Simulation summary

Mn2NiO8 (space group P-3), sheet, 1 layer by hybrid DFT (HSE06) → CBM depth below vacuum 6.8 eV
Al3 Cu1 Ni3 Pt1 (space group P4mm) by DFT-LDA → D(E) averaged from about 0.4 eV below to about 0.4 eV above EF 0.416 states/eV per atom
Cr1 N1 Si1 Ti1 (space group R3m), (11-20) surface plane, thickness t = 5.8 Å by DFT (PBEsol) → magnetic moment 0.2 Bohr magnetons per atom
Hf1 Se1 (space group I41md), (100) surface plane, thickness t = 7.0 Å by DFT (PBEsol) (remark: doubtful) → WF 4.3 eV
Ag1 Ba1 Ga1 Ge2 (space group I-4m2), (100) surface plane, thickness t = 4.6 Å by DFT (r2SCAN) → D(E) averaged from about 0.2 eV below to about 0.2 eV above EF 0.521 states/eV per atom
Al3 Co1 (space group P63/mmc), (0001) surface plane, thickness t = 15.0 Å by r2SCAN+rVV10 → WF 3.7 eV
Hf2 S5 Sn1 Te1 (space group P3m1), neutral native Te interstitial (Te_i), 36-atom host supercell by HSE06+D3(BJ) (remark: doubtful) → D(E) averaged from about 0.4 eV below to about 0.4 eV above EF 0.067 states/eV per atom
Al1 Ir2 Zn1 (space group P4/mmm) by DFT (r2SCAN) → calculated E_gap 0.0 eV